Computed values

| Formula | Symmetry | System | experimental value | Functional | Remark | Result |
|---|---|---|---|---|---|---|
| NbRu₂NiAl₂ intermetallic | Amm2 | (010) face, 8.4 Å film | - | GGA-PBEsol | - | electronic density of states near the Fermi level (within about 0.2 eV) 0.617 states/eV per atom |
| ThCr2Si2-type As₂BaRu₂ | - | (101) face, 11.8 Å film | - | vdW-DF | - | electronic density of states near the Fermi level (within about 0.2 eV) 0.621 states/eV per atom |
| Ge₂PdPt₅Si | Amm2 | (010) face, 17.1 Å film | - | HSE | - | electronic density of states near the Fermi level (within about 0.2 eV) 0.190 states/eV per atom |
| indium aluminum fluoride In₂AlF₆ | C2/m | (010) face, 3.6 Å film | - | GGA-PBEsol | - | electronic density of states near the Fermi level (within about 0.2 eV) 0.071 states/eV per atom |
| Ti₂VIr₃ intermetallic | P4/mmm | (110) face, 8.0 Å film | - | BEEF-vdW | - | electronic density of states near the Fermi level (within about 0.2 eV) 1.007 states/eV per atom |
| MnCu2Ga | Fm-3m | (110) surface, 4.1 Å film | - | HSE | - | electronic density of states near the Fermi level (within about 0.2 eV) 0.307 states/eV per atom; spin polarization near the Fermi level -4.54 %; largest local magnetic moment (spin contribution) 4.422 μB |
| GeHfTe | - | (100) slab, about 10 Å thick | - | DFT-LDA | - | electronic density of states near the Fermi level (within about 0.2 eV) 0.332 states/eV per atom |
| Pt₂Ni intermetallic | I4/mmm | - | - | HSE | - | electronic density of states near the Fermi level (within about 0.2 eV) 0.355 states/eV per atom; spin polarization near the Fermi level -19.93 %; largest local magnetic moment (spin contribution) 1.325 μB |
| nickel zinc nitride Ni₆Zn₂N | Fm3̄m | - | - | BEEF-vdW | - | electronic density of states near the Fermi level (within about 0.2 eV) 0.659 states/eV per atom |
| Ni3GeSi | - | (11-20) film, about 8 Å thick (on the ordered crystal's own axes), with Pd for the outermost Ge | - | r²SCAN | - | electronic density of states near the Fermi level (within about 0.2 eV) 0.722 states/eV per atom |
| lanthanum zirconium telluride LaZrTe₃ | C2/m | (100) face, 12.6 Å film | - | GGA-PBEsol | - | electronic density of states near the Fermi level (within about 0.2 eV) 0.619 states/eV per atom |
| GeLa₆S₂Te₃ | C2/m | (010) face, 6.4 Å film | - | r²SCAN | - | electronic density of states near the Fermi level (within about 0.2 eV) 0.460 states/eV per atom |
| Rh₃Ga intermetallic | Pmmn | (100) face, 8.7 Å film | - | r2SCAN+SOC | - | electronic density of states near the Fermi level (within about 0.2 eV) 1.045 states/eV per atom |
| MgScGa | Pnma | (001) surface, 16.6 Å film | - | r²SCAN | - | electronic density of states near the Fermi level (within about 0.2 eV) 0.645 states/eV per atom |
| Zr3CAs | Cmcm | (110) surface, 13.3 Å film | - | HISS | - | electronic density of states near the Fermi level (within about 0.2 eV) 0.434 states/eV per atom |
| MgSc₃Ru₂ intermetallic | P4/mmm | (110) face, 6.8 Å film | - | vdW-DF2 | - | electronic density of states near the Fermi level (within about 0.2 eV) 0.950 states/eV per atom |
| CoNi₃ intermetallic | P4/mmm | - | CoNi3 (Fm-3m): ordered moment 1.9 μB (for Co, neutron diffraction) | optPBE-vdW | - | electronic density of states near the Fermi level (within about 0.2 eV) 1.165 states/eV per atom; average band velocity magnitude at E_F 2.882 10⁵ m/s; spin polarization near the Fermi level -71.76 %; largest local magnetic moment (spin contribution) 1.667 μB |
| Cu₂Zn₃ intermetallic | Fdd2 | - | - | r²SCAN | - | electronic density of states near the Fermi level (within about 0.2 eV) 0.216 states/eV per atom |
| CHfNbSn | P6₃mc | (112̄0) face, 8.1 Å film | - | r²SCAN | - | electronic density of states near the Fermi level (within about 0.2 eV) 0.468 states/eV per atom |
| ZrAg₄ intermetallic | Immm | - | - | r²SCAN | - | electronic density of states near the Fermi level (within about 0.2 eV) 0.432 states/eV per atom |
| HfPd₄In₃ intermetallic | I4/mmm | - | - | HISS | - | electronic density of states near the Fermi level (within about 0.2 eV) 0.198 states/eV per atom |
| PtCu₂Al intermetallic | I4̄m2 | (100) face, 5.6 Å film | - | HISS | doubtful | electronic density of states near the Fermi level (within about 0.2 eV) 0.238 states/eV per atom |
| LaPdIn | P-62m | (10-10) surface, 13.1 Å film | - | GGA-PBEsol | - | electronic density of states near the Fermi level (within about 0.2 eV) 0.822 states/eV per atom |
| zirconium telluride Zr₅Te₄ | I4/m | (101) face, 10.8 Å film | - | GGA-PBEsol | - | electronic density of states near the Fermi level (within about 0.2 eV) 0.795 states/eV per atom |
| half-Heusler AuErSn | F4̄3m | - | - | GGA-PBEsol | - | electronic density of states near the Fermi level (within about 0.2 eV) 2.791 states/eV per atom; average band velocity magnitude at E_F 0.705 10⁵ m/s; spin polarization near the Fermi level -90.06 %; largest local magnetic moment (spin contribution) 2.588 μB |
| Sc₃RhAu₂ intermetallic | P4/mmm | (101) face, 9.4 Å film | - | HSE12s+SOC | doubtful | electronic density of states near the Fermi level (within about 0.2 eV) 0.566 states/eV per atom |
| barium manganese ruthenium phosphide BaMnRuP₂ | I4̄m2 | - | - | rMS-RPBEl | - | electronic density of states near the Fermi level (within about 0.2 eV) 0.464 states/eV per atom; spin polarization near the Fermi level -35.52 %; largest local magnetic moment (spin contribution) 2.417 μB |
| GeNiRuSi | P2₁ | (100) face, 13.9 Å film | - | r²SCAN | - | electronic density of states near the Fermi level (within about 0.2 eV) 0.422 states/eV per atom |
| CoSn₂ intermetallic | - | (100) slab, about 13 Å thick, with Zr for the outermost Sn | - | mBEEF | - | electronic density of states near the Fermi level (within about 0.2 eV) 0.653 states/eV per atom |
| HfZr₂Zn₃ intermetallic | P4/mmm | (110) face, 9.3 Å film | - | r2SCAN+SOC | - | electronic density of states near the Fermi level (within about 0.2 eV) 0.775 states/eV per atom |
| Mg₃La₃Au₂In intermetallic | P6̄2m | - | - | r2SCAN+SOC | - | electronic density of states near the Fermi level (within about 0.2 eV) 0.708 states/eV per atom |
| NbAu intermetallic | P4/mmm | (110) face, 10.0 Å film | - | GGA-PBEsol | - | electronic density of states near the Fermi level (within about 0.2 eV) 0.766 states/eV per atom |